First-principles data

With r²SCAN, we obtain for Heusler LuPd2In (Fm-3m) an absorption of a small sphere in water (400 to 700 nm) of 35 μm²/μm³ and an absorption of a small sphere in water (700 to 1350 nm) of 3.7 μm²/μm³.

With r²SCAN, we obtain for Y4Rh2Pd (I-42d, #122) an absorption of a small sphere in water (400 to 700 nm) of 15 μm²/μm³ and an absorption of a small sphere in water (700 to 1350 nm) of 5.0 μm²/μm³.

Calculations on Ca5Au4 (P21/c) with r²SCAN yield an absorption of a small sphere in water (400 to 700 nm) of 49 μm²/μm³ and an absorption of a small sphere in water (700 to 1350 nm) of 5.3 μm²/μm³.

Calculations on Mg2ZrRh4Ga (P4/mmm) with r²SCAN yield an absorption of a small sphere in water (400 to 700 nm) of 14 μm²/μm³ and an absorption of a small sphere in water (700 to 1350 nm) of 5.2 μm²/μm³.